DFT results

## rhombohedral Sb2Te3 (space group R-3m, rhombohedral), two-dimensional structure, 3-layer
PBEsol+D3 results
electron affinity: 4.21 eV

## Pt2SSe3 (space group Pm), sheet, 2 layers
rev-vdW-DF2 results
remark: doubtful
electron affinity: 4.71 eV